- α-Bi₂Te₃, Ru interstitial: DD-RSH-CAM (remark: a lower state may be missing; this method missed its lab check) minimum stable charge q_min 0.00 e
- Al₃InAs₄ (space group P4̄3m), K-on-In substitution, an ordered alloy: DD-RSH-CAM minimum stable charge q_min -2 e